DFT results

| crystal | symmetry | system | observed | functional | remark | result |
|---|---|---|---|---|---|---|
| germanium diiodide | - | nanosheet | - | DFT (PBE) | - | a 4.300 Å; ⟨dNN⟩ 3.034 Å; vertical height h between the lowest and highest atoms 3.489 Å |
| GaAlN2 | P3m1 | +1.5% shear strain between [0001] and [1-100] | - | DFT (PBE) | - | elastic strain energy 0.771 meV per atom; shear stress σs 1.464 GPa |
| orthorhombic HfZrW2P4 | Pmm2 | -1.5% (010) biaxial strain | - | DFT (PBE) | - | mean atomic volume 16 Å^3/atom |
| YScGaN3 | Imm2 | - | - | DFT (PBEsol) | - | a 3.194 Å; b-axis length 4.661 Å; c 9.490 Å; ρ 5.773 g/cc; ⟨dNN⟩ 2.190 Å |
| hexagonal CuRhP | P-62m | - | - | DFT (PBE) | - | electronic density of states near the Fermi level (within about 0.2 eV) 0.681 states/eV per atom |
| tetragonal GaAlP2 | P-4m2 | uniaxial strain ∥ [100]: -0.8% | - | GFN1-xTB (tight binding) | - | elastic strain energy 0.425 meV per atom; axial stress under uniaxial loading (tensile positive) -0.808 GPa |
| orthorhombic TaNbSe5 | Cmcm | under 2 GPa | - | DFT (PBE) | - | electronic density of states near the Fermi level (within about 0.4 eV) 0.497 states/eV per atom |
| cubic FeIrMn2 | Fm-3m | - | - | WC | - | electronic density of states near the Fermi level (within about 0.2 eV) 0.919 states/eV per atom; ⟨vF⟩ 3.079 10⁵ m/s; degree of spin polarisation around EF 81.57 %; maximum local spin moment 2.691 μ_B |
| cubic germanium dioxide | Pa-3 | under 3 GPa | GeO2 (rutile, P42/mnm) at ambient pressure: band gap = 4.6 eV | PBE0@PBE | - | computed band-gap energy 3.6 eV |
| GaAlNAs | Pmm2 | - | - | DFT (PBEsol) | - | ⟨vF⟩ 4.498 10⁵ m/s |
| PdPtSe2S2 | - | nanosheet, uniaxial ε = +0.75% along the shortest lattice translation | - | DFT (PBEsol) | - | a 5.555 Å; b-axis length 5.617 Å; ⟨dNN⟩ 2.282 Å; vertical height h between the lowest and highest atoms 1.634 Å; distance from selenium to the closest atom in its first coordination shell 2.389 Å; maximum first-shell Se–neighbour separation r_max 2.417 Å |
| orthorhombic Ta3CN2 | Amm2 | uniaxial strain ∥ [010]: +1.5% | - | DFT (PBEsol) | - | maximum first-shell N–neighbour separation r_max 2.192 Å; strain averaged over the two transverse directions -0.389 % |
| tetragonal KIn2CAs | P4mm | - | - | WC | doubtful | electronic density of states near the Fermi level (within about 0.2 eV) 0.194 states/eV per atom |
| monoclinic HfTiW2N4O4 | Cm | using the HfZrW2N4O4 cell parameters | - | DFT (PBEsol) | - | ⟨dNN⟩ 1.918 Å; mean distance between the titanium site and the 6 closest atoms 2.133 Å |
| AuBi3 | P4/mmm | - | - | SevenNet-0 (machine-learned potential) | - | mean atomic volume 32 Å^3/atom |
| cubic ErHgSn | F-43m | - | - | DFT (PBEsol) | - | electronic density of states near the Fermi level (within about 0.2 eV) 2.929 states/eV per atom; ⟨vF⟩ 0.707 10⁵ m/s; degree of spin polarisation around EF -89.46 %; maximum local spin moment 2.334 μ_B |